First-principles data

Crystal; Space group; Case; Functional; Remark; Result
acid-assisted (H3O⁺) Si–N bond breaking by H2O at Si(OH)2-NH in the Si3N4 model ring Si(OH)2NH(SiH2NH)2 in aqueous medium; -; associative pathway, 3 additional explicit waters, etchant concentration 1 mol/L; ωB97M-V/C-PCM//B3LYP-D4; "this method missed its lab check; the change with temperature is unreliable; ωB97M-V's Si-N barriers are far below those from measured etch rates"; "base-10 logarithm of the per-bond Eyring rate in s⁻¹ at 80 °C and an etchant concentration of 1 mol L⁻¹ 4.4; base-10 logarithm of the per-bond Eyring rate in s⁻¹ at 160 °C and an etchant concentration of 1 mol L⁻¹ 3.7"
product adduct in the gas-phase ligand-exchange reaction of TiBr4 with AlH(CH3)2 to give TiHBr3 and Al(CH3)2Br; -; multiplicity = 1; ωB97M-V//ωB97X-D3(BJ); not checked against measurements; ΔH_298 with respect to the isolated reactants -89.0 kJ/mol
Ge(100)-(2×1)-H with singly H-terminated dimer atoms; -; reaction Ge-H* + Sn(NMe2)4 → Ge-Sn(NMe2)3* + HNMe2 (ligand exchange on a hydrogen-ended surface), cell cross-section 1.28 nm² parallel to the surface; HSE06-D3(BJ)//r2SCAN+rVV10; not checked against measurements; "reactant adsorption energy (negative if bound) -0.88 eV; energy of reaction between isolated reactants and isolated products -1.65 eV; energy of the adsorbed products relative to the separated reactants, before desorption -1.87 eV; E_des of the gaseous product 0.22 eV"
vacuum-separated Hf0.5Zr0.5O2 (101) slab containing 8 cation planes and constructed from the non-centrosymmetric orthorhombic structure (space group Pca2_1); -; polar axis c, Hf and Zr in alternate planes, with 1 × (O replaced by N on the positive face and H⁺ added on the negative face) per 37 Å² cell; PBEsol on r2SCAN+rVV10 geometries; "not checked against measurements; sensitive to the arrangement of H"; vacuum-level shift on going from the negatively to the positively polarised face 0.33 eV
a 3-atom Ta cluster on θ-TaN(0001), with a full layer of NH in the places of the next N; -; lowest form found, including any reaction with the surface; GGA-PBEsol; "the same calculation in r2SCAN+rVV10 missed its lab check; it reacts with the surface, and a lower structure may well be missing; an idealized termination"; "per-atom dissociation energy of the supported cluster into isolated adatoms -0.09 eV; excess energy per atom relative to the bulk metal 0.07 eV; binding energy per atom relative to free atoms (positive = bound) 8.86 eV"
dried non-crystalline SiO2 with strained, surface-exposed Si and free OH at an areal density of 1.4 nm⁻²; -; N atom (bonded to H, N and C) of intact adsorbed benzotriazole, adsorbed at an areal density of 0.69/nm²; r2SCAN+rVV10; "one small patch, and a learned potential made the glass; the surface is metastable, as it has a lower form"; "bonded N–H distance 1.01 angstrom; N–N bond length 1.33 angstrom; bonded N–C distance 1.37 angstrom; height along the surface normal, measured from the adsorbate-free slab's topmost heavy atom 1.9 angstrom"
rutile titanium dioxide; P4_2/mnm; H interstitial (H_i), charge 0, spin 1/2, about C1 symmetry, nucleus: Ti with 6 O at 1.91 to 2.00 Å, 3.5 Å from the atom with the most spin; PBEsol on HSE06 geometries; "hardly checked against measurements for such a metal; the orbital term is left out, and may be large"; axial component of the ⁴⁷Ti hyperfine tensor, (A∥ − a_iso)/2 -0.50 MHz
gas-phase reaction SnH2(thf) → SnH2 + THF; -; thf: tetrahydrofuran; PBE0-D3(BJ); not checked against measurements; "DH_298 (bond dissociation enthalpy) 68.4 kJ/mol; reaction entropy at 298 K and 1 bar 131 J/(mol K)"
Mo substituting for Si at the coincidence interface of tetragonal MoSi2(110) with Si-terminated 3C-SiC(111); -; one antisite atom per 0.71 nm², matched at 4:9 surface cells, rotated by 0.1°, SiC strained by -2% and -2.3%; r²SCAN; "this method missed its lab check; an idealized interface, with no sites tried inside the SiC; includes a transfer of charge that parted faces wouldn't have"; "work-of-separation change per antisite atom, Rice–Wang, SiC fracture surface (embrittling if negative) 2.14 eV; change in W_sep per unit area, antisite on the SiC side after fracture 0.48 J/m^2"
thermal ALD of Ru on Ru(0001) using RuCp2/O2/NH3 cycles; -; doses: 10 Pa for 2 s then 100 Pa for 10 s then 100 Pa for 10 s, with 5 s purges; a mean-field microkinetic model on rev-vdW-DF2 (worse than guessing on published processes); "this model missed its lab check; the model has no sink for the precursor's carbon, so any that stays limits growth; self-limited growth"; net growth per cycle (GPC) of Ru at 400 °C 2.2 atoms/nm²
(0001)-oriented GaN with OH (θ = 0.75) and H2O (θ = 0.25) on separate top Ga atoms, after Cl-for-OH substitution at an areal density of 5.7 × 10¹⁴ cm⁻²; -; simulation cell with a 1.05 nm² cross-section parallel to the surface; r2SCAN+rVV10; "a rebuilt layer, which a real surface needn't reach; the polar slab has an unscreened field; the starting surface has a lower form"; "average Bader charge on added Cl atoms coordinated to 1 Ga -0.61 e; d_Cl-Ga (avg.), added Cl bound to 1 Ga 2.177 angstrom"
gaseous MoOCl(OiPr); -; name: chloro(isopropoxo)oxomolybdenum; r2SCAN-D4//ωB97X-D3(BJ); the singlet is spin-contaminated, so the true gap may differ much; singlet–triplet electronic energy gap (ES − ET) 0.15 eV
RuSi; Pm-3m; Pt on Ru's site; GGA-PBEsol; not checked against measurements; "defect formation energy relative to the lowest-energy Pt site at the Ru-rich limit where a native defect becomes spontaneous 0.00 eV; defect formation energy relative to the lowest-energy Pt site at the Si-rich limit where a native defect becomes spontaneous 0.00 eV; formation energy relative to the most stable Pt site, at the midpoint of the chemical potential range 0.00 eV"
zinc-blende SiGe; -; B interstitial (B_i), atomically ordered alloy, global-minimum geometry for each charge state q; HSE; not checked against measurements; "defect level E(+1/-1) − Ev, hydrostatic strain with ΔV/V₀ = -1.5% 0.662 eV; defect level E(+1/-1) − Ev, hydrostatic strain with ΔV/V₀ = +1.5% 0.643 eV; ε(+1/-1) − E_VBM at -2% (001) biaxial strain, lowest-energy orientation 0.524 eV; ε(+1/-1) − E_VBM at +2% (001) biaxial strain, lowest-energy orientation 0.395 eV; CTL (+1/-1) from the valence band edge at -1% strain, [110] uniaxial loading, most favourable orientation 0.551 eV; CTL (+1/-1) from the valence band edge at +1% strain, [110] uniaxial loading, most favourable orientation 0.542 eV"
amorphous InGaZnO4; -; "O atom (bonded to 1 In, 1 Ga and 1 Zn; 3.97 Å from the defect) at interstitial H (charge -1; as H on metal; nearest metals In at 1.8 Å, In at 2.0 Å, Ga at 2.7 Å, Zn at 2.7 Å and Zn at 3.0 Å)"; HSE06 on r2SCAN geometries; "such values missed their lab check; a learned potential made the glass; usually not the lowest form at this charge; includes a lasting rearrangement of the glass"; ¹⁷O QCC (C_Q) 4.56 MHz
wurtzite-structure GaN alloyed with Sc at 50% cation-site occupancy, Sc atoms filling entire columns along c; -; unstressed, Ga24Sc24N48 simulation cell, collective (uniform) polarization switching through a layered hexagonal intermediate structure; HSE06 on r2SCAN+rVV10 geometries; -; calculated energy gap (at the transition state) 2.54 eV
clean Si(001)-(2×1) surface with rebonded SB step edges; -; reaction SiH2Cl2(g) → SiHCl2* + H* (dissociative adsorption) at two neighbouring rebonded atoms at a step's foot (bare Si and bare Si), cell cross-section 4.73 nm² parallel to the surface; HSE06-D3(BJ)//r2SCAN+rVV10; "not checked against measurements; a structure isn't fully relaxed; the steps were kept buckled, though a level form with spins is lower in some methods"; E_rxn (product vs. separated reactants) -2.67 eV
tetragonal CdPt; P4/mmm; r2SCAN lattice parameters and atomic positions; PBEsol + Boltzmann transport with a constant relaxation time; "the same calculation in r2SCAN missed its lab check on Hall coefficients for a constant mean free path; the mean Hall coefficient's sign depends on the scattering that is assumed"; "ordinary RH (B ∥ a, B → 0, 295 K) -0.383 ×10⁻¹⁰ m³/C; ordinary Hall resistivity per unit field ρH/B at 295 K for weak B along c (negative for electron-like conduction) 1.35 ×10⁻¹⁰ m³/C; low-field ordinary Hall constant at 295 K, averaged over field directions (positive if hole-like) 0.195 ×10⁻¹⁰ m³/C"
tetragonal (P42/nmc) ZrO2 with Mg on 3.12% of the cation sites and Nb on 6.25% of the cation sites; -; stress-free, one quasi-random Zr29Nb2MgO64 cell; r²SCAN; not checked against measurements; mean optical dielectric constant 5.09
SiCl3N(CH3)2* → SiCl2N(CH3)2* + Cl* on the Si-terminated C54-TiSi2(111) surface; -; -; rev-vdW-DF2; -; "breaking Si-Cl bond distance at the TS 2.37 angstrom; modulus of the imaginary harmonic frequency of the transition structure on a rigid slab 63 cm^-1; Q_ads^TS (Bader, net) -0.34 e; zero-point energy correction to the forward activation energy -0.06 eV"
free pair of neutral argon and bismuth atoms; -; lowest electronic state found, unrestricted calculation; scalar-relativistic r2SCAN; -; "⟨S²⟩ value at R = 2.2 Å 0.75; ⟨S²⟩ value at R = 2.4 Å 0.75; ⟨S²⟩ value at R = 2.6 Å 3.75; ⟨S²⟩ value at R = 2.8 Å 3.75; ⟨S²⟩ value at R = 3 Å 3.75; ⟨S²⟩ value at R = 3.25 Å 3.75"
initially clean β-Si3N4(10-10) with 4.5 Cl/nm² adsorbed; -; simulation cell with a 1.32 nm² cross-section parallel to the surface; r2SCAN+rVV10; a rebuilt layer, which a real surface needn't reach; "average Bader charge on added Cl atoms coordinated to 1 Si -0.77 e; d_Cl-Si (avg.), added Cl bound to 1 Si 2.033 angstrom"
HfN; Fm-3m; randomly placed Hf vacancies, 5.8 per 100 lattice sites, or 12% of the Hf sites; GGA-PBEsol; -; "typical nearest-neighbor distance d(Hf–Hf) 3.09 angstrom; typical distance d(Hf–N) to the closest N atom 2.17 angstrom; typical nearest-neighbor distance d(N–N) 3.05 angstrom"
polar Pca2₁ phase of Hf0.5Zr0.5O2 with 6.25 cat.% Er and compensating vacancies on 1.56% of O sites; -; stress-free, single Hf15Zr15Er2O63 special quasirandom structure, lowest-barrier path found without constraints for polarization reversal in 32 formula units; GGA-PBEsol; not checked against measurements; energy barrier for polarization reversal 38.4 meV per formula unit